ωB97M-V/SMD//B3LYP-D4 predicts that the aqueous oxidation of the Ge-Si bond of GeH2(SiH3)-SiH3 (a cluster model of SiGe) by H2SO5 (3 further explicit waters, etchant at 1 mol/L, its parts already together, one-step oxidation) (remark: this method missed its lab check) has a Gibbs free energy of the reactant complex relative to the separated reactants at 25 °C of 30.4 kJ mol⁻¹, a Gibbs energy of the transition state relative to the separated reactants (Ge-O forms, Si-O forms, Ge-Si breaks, O-O breaks and 2 H transfers, 25 °C) of 130.4 kJ/mol and a product-complex free energy at 25 °C, referenced to the free reactants of -418.9 kJ mol⁻¹. LC-ωPBE-D3(BJ)/SMD//B3LYP-D4 gives Al–N bond cleavage by aqueous HCl in [Al(OH)3–NH2]⁻ (a cluster model of AlN in alkaline solution) (via initial addition of the incoming ligand to the metal, 1 M etchant as a preformed complex, 3 added explicit waters) (remark: this method missed its lab check; includes the metal's uptake of water; the metal may hold too few waters) a Gibbs free energy of the reactant complex relative to the separated reactants at 25 °C of -110.5 kJ mol⁻¹, a Gibbs free energy of the first transition state (Al-Cl bond formation) relative to the separated reactants at 25 °C of -100.2 kJ mol⁻¹, an intermediate free energy referenced to the free reactants (bond not yet broken, entering group other than water bonded to the metal, 25 °C) of -110.7 kJ mol⁻¹, a ΔG‡(TS2) with respect to the separated reactants for Al–N bond scission at 25 °C of -69.1 kJ mol⁻¹ and a product-complex free energy at 25 °C, referenced to the free reactants of -89.3 kJ mol⁻¹. DLPNO-CCSD(T)/CBS//B3LYP-D4 plus ωB97M-V/SMD solvation predicts that the aqueous reaction between the OH⁻ anion and Si(CH2SiH3)(OH)2-CH2SiH3 (a cluster analogue of SiC or SiCO) that breaks the Si–C linkage (with 3 extra explicit water molecules and 1 M etchant, via an associative route) (remark: this method missed its lab check) has a Gibbs free energy of the reactant complex relative to the separated reactants at 25 °C of -9.1 kJ mol⁻¹, a Gibbs free energy of the first transition state (Si-O bond formation) relative to the separated reactants at 25 °C of 58.6 kJ mol⁻¹, a Gibbs free energy of the intermediate (adduct) relative to the separated reactants at 25 °C of 41.1 kJ mol⁻¹, a free energy of the second transition state (Si–C bond breaking and hydrogen transfer) relative to the isolated reactants at 25 °C of 104.1 kJ mol⁻¹ and a product-complex free energy at 25 °C, referenced to the free reactants of -87.2 kJ mol⁻¹. ωB97M-V/SMD//B3LYP-D4 gives the oxidation of the Ge–Si bond in the SiGe cluster model GeH(GeH3)(SiH3)-SiH3 by HO2⁻ in water (with 3 extra water molecules treated explicitly, 1 mol L⁻¹ etchant, oxidation via a multistep mechanism) (remark: this method missed its lab check) a Gibbs free energy of the reactant complex relative to the separated reactants at 25 °C of 18.7 kJ mol⁻¹, a Gibbs free energy of the first transition state (Si-O bond formation) relative to the separated reactants at 25 °C of 33.2 kJ mol⁻¹, a relative Gibbs free energy of Int1 (bond unbroken, 25 °C, separated reactants = 0) of 10.1 kJ mol⁻¹, a Gibbs energy of the second reaction intermediate referenced to the infinitely separated reactants (after bond scission, with no group in its place, 25 °C) of 4.5 kJ mol⁻¹, a Gibbs energy of the third transition state relative to the separated reactants (Ge-O forms and O-O breaks, 25 °C) of 42.6 kJ/mol and a product-complex free energy at 25 °C, referenced to the free reactants of -407.5 kJ mol⁻¹. PBE0-D3(BJ)/SMD//B3LYP-D4 predicts that acid hydrolysis of the Si–Br bond in SiH3-Br by aqueous H3O⁺ (with 3 extra explicit water molecules and 1 M etchant, via an associative route) (remark: this method missed its lab check; probably too high, as the hydronium must stay beside the bond) has a Gibbs free energy of the reactant complex relative to the separated reactants at 25 °C of 31.6 kJ mol⁻¹, a Gibbs free energy of the intermediate (adduct) relative to the separated reactants at 25 °C of 43.2 kJ mol⁻¹, a free energy of the second transition state (Si–Br bond breaking and hydrogen transfer) with respect to the isolated reactants at 25 °C of 50.4 kJ mol⁻¹ and a product-complex free energy at 25 °C, referenced to the free reactants of 33.2 kJ mol⁻¹. PBE0-D3(BJ)/SMD//B3LYP-D4 gives H2SO4-induced splitting of Si(OSiH3)2F-OSiH3 (SiO2 model cluster) at its Si–O bond under aqueous conditions (with 3 extra water molecules treated explicitly, 1 mol L⁻¹ preassembled etchant, via an associative pathway) (remark: this method missed its lab check) a Gibbs free energy of the reactant complex relative to the separated reactants at 25 °C of 35.3 kJ mol⁻¹, a Gibbs free energy of the first transition state (Si-O bond formation) relative to the separated reactants at 25 °C of 69.8 kJ mol⁻¹, a free-energy difference at 25 °C (first intermediate, an adduct, minus separated reactants) of 65.5 kJ mol⁻¹, a relative Gibbs energy of the adduct INT2 (25 °C, separated reactants as zero) of 78.3 kJ mol⁻¹ and a product-complex free energy at 25 °C, referenced to the free reactants of 44.3 kJ mol⁻¹. ωB97M-V/SMD//B3LYP-D4 predicts that the cleavage of the B–F bond of [BF3-F]⁻ by OH⁻ in water (direct reaction in 1 M etchant without forming an adduct, 3 extra explicit solvent waters) (remark: this method missed its lab check; continuum solvation is poor at so high a charge) has a Gibbs free energy of the reactant complex relative to the separated reactants at 25 °C of 33.8 kJ mol⁻¹, a ΔGTS vs. isolated reactants (B–O formation + B–F scission + H transfer, T = 25 °C) of 189.2 kJ mol⁻¹ and a product-complex free energy at 25 °C, referenced to the free reactants of -10.8 kJ mol⁻¹. ωB97M-V/SMD//B3LYP-D4 predicts that aqueous-phase Ge–H bond breaking induced by HF2⁻ in the Ge(SiH3)F2–H cluster representing SiGe (with 3 extra explicit water molecules and 1 M etchant, via an associative route) (remark: this method missed its lab check) has a Gibbs free energy of the reactant complex relative to the separated reactants at 25 °C of 10.5 kJ mol⁻¹, a free-energy difference at 25 °C (first intermediate, an adduct, minus separated reactants) of 8.1 kJ mol⁻¹, a relative Gibbs energy of the adduct INT2 (25 °C, separated reactants as zero) of 58.3 kJ mol⁻¹, a Gibbs energy of the third transition state relative to the separated reactants (Ge-H breaks and H transfer, 25 °C) of 103.8 kJ/mol and a product-complex free energy at 25 °C, referenced to the free reactants of -28.7 kJ mol⁻¹. r2SCAN-D4/SMD//B3LYP-D4 predicts that the wet-etch reaction in which aqueous F⁻ breaks the Si-Si bond of silicon modeled as a Si(OH)3-SiH3 cluster (with 6 extra explicit water molecules and 1 M etchant, via an associative route) (remark: this method missed its lab check) has a Gibbs free energy of the reactant complex relative to the separated reactants at 25 °C of -5.1 kJ mol⁻¹, a Gibbs free energy of the first transition state (Si-F bond formation) relative to the separated reactants at 25 °C of 27.1 kJ mol⁻¹, a free-energy difference at 25 °C (first intermediate, an adduct, minus separated reactants) of 16.9 kJ mol⁻¹, a ΔG_TS2 (Si-Si breaking, T = 25 °C, relative to the free reactants) of 43.9 kJ mol⁻¹, a Gibbs free energy of the second intermediate (bond cleaved, new group on the central atom) relative to the separated reactants at 25 °C of 7.8 kJ mol⁻¹ and a ΔG(TS3, H transfer) vs. separated reactants at 25 °C of 1.8 kJ mol⁻¹. ωB97M-V/SMD//B3LYP-D4 gives HF-induced splitting of SiF3-OSiF3 (SiO2 model cluster) at its Si–O bond under aqueous conditions (with 3 extra explicit water molecules and 1 M etchant, via an associative route) (remark: this method missed its lab check) a Gibbs free energy of the reactant complex relative to the separated reactants at 25 °C of 20.7 kJ mol⁻¹, a ΔG_TS1 vs. isolated reactants (Si–F bond making plus 2 H transfers, T = 25 °C) of 22.7 kJ mol⁻¹, a free-energy difference at 25 °C (first intermediate, an adduct, minus separated reactants) of -15.6 kJ mol⁻¹, a ΔG_TS2 relative to the free reactants (Si-O bond forming, T = 25 °C) of -3.5 kJ mol⁻¹, a relative Gibbs energy of the adduct INT2 (25 °C, separated reactants as zero) of -8.1 kJ mol⁻¹ and a product-complex free energy at 25 °C, referenced to the free reactants of -1.5 kJ mol⁻¹. ωB97M-V/SMD//B3LYP-D4 predicts that the rupture of the Si–N linkage of SiF3-N(SiH3)2, a molecular model of silicon nitride, by HF together with acetic acid in aqueous medium (with 3 extra water molecules treated explicitly, 1 mol L⁻¹ preassembled etchant, via an associative pathway) (remark: this method missed its lab check) has a Gibbs free energy of the reactant complex relative to the separated reactants at 25 °C of 25.6 kJ mol⁻¹, a ΔG_TS1 referenced to the separate reactants (Si–F bond making and H transfer, T = 25 °C) of 27.7 kJ mol⁻¹, a free-energy difference at 25 °C (first intermediate, an adduct, minus separated reactants) of -6.4 kJ mol⁻¹, a TS2 free energy referenced to the free reactants (H-transfer step, T = 25 °C) of 24.1 kJ mol⁻¹, a relative Gibbs energy of the adduct INT2 (25 °C, separated reactants as zero) of 1.2 kJ mol⁻¹ and a ΔG(isolated reactants → TS3) at 25 °C with the Si-O bond forming in TS3 of 9.8 kJ mol⁻¹. ωB97M-V/C-PCM//B3LYP-D4 gives the reaction of H3O⁺(aq) with the SiO2 model cluster Si(OH)2F-OSiH3 that hydrolyzes the Si–O bond (with 3 extra explicit water molecules and 1 M etchant, via an associative route) (remark: this method missed its lab check; probably too high, as the hydronium must stay beside the bond) a Gibbs free energy of the reactant complex relative to the separated reactants at 25 °C of 42.3 kJ mol⁻¹, a free-energy difference at 25 °C (first intermediate, an adduct, minus separated reactants) of 70.3 kJ mol⁻¹, a Gibbs energy ΔG at 25 °C of transition state 2 (2 hydrogen transfers) referenced to infinitely separated reactants of 99.5 kJ mol⁻¹, a relative Gibbs energy of the adduct INT2 (25 °C, separated reactants as zero) of 84.7 kJ mol⁻¹, a ΔG‡ for Si-O bond cleavage via TS3 measured from the separated reactants at 25 °C of 85.5 kJ mol⁻¹ and a product-complex free energy at 25 °C, referenced to the free reactants of 64.0 kJ mol⁻¹.